Bi2 Sb4 Se4 Te5, ultrathin sheet by GGA-PBE (remark: doubtful) => electron affinity 4.71 eV
PtSSe (P21/m), sheet, 2 layers by PBE+rVV10L => electron affinity 4.69 eV
silicon phosphide, ultrathin sheet by LDA => electron affinity 4.22 eV
wurtzite aluminum nitride(101̄0) slab, film thickness 5.4 Å by HSE06@PBE => electron affinity 2.83 eV; vs experiment: AlN (P63mc): electron affinity = 1.9 eV
Nb1 O5 V1(100) slab (Pmn2₁), film thickness 9.3 Å by GGA-PBE => electron affinity 5.03 eV
wurtzite zinc sulfide(101̄0) slab (P6₃mc), film thickness 6.6 Å by GGA-PBEsol => electron affinity 3.59 eV; vs experiment: ZnS (phase not stated): electron affinity = 3.9 eV (300 K)
MgGeN2 (P3m1), (11-20) surface, 6.4 Å film by GGA-PBEsol => electron affinity 4.04 eV
K2 Pt1 Si2(112̄0) slab (P3̄m1), film thickness 8.6 Å by HSE => electron affinity 3.52 eV
zirconium germanate(100) slab (I4̄m2), film thickness 3.8 Å by GGA-PBEsol => electron affinity 4.52 eV
CdHgSTe (R3m), (11-20) surface, 6.6 Å film by LDA => electron affinity 4.46 eV
In3PAs2 (Imm2), (010) surface, 12.7 Å film by LDA => electron affinity 4.38 eV
ordered Sn₀.₅Ge₀.₅SSe (Pm), ultrathin sheet, layer count 3 by vdW-DF-C09 (remark: doubtful) => electron affinity 5.57 eV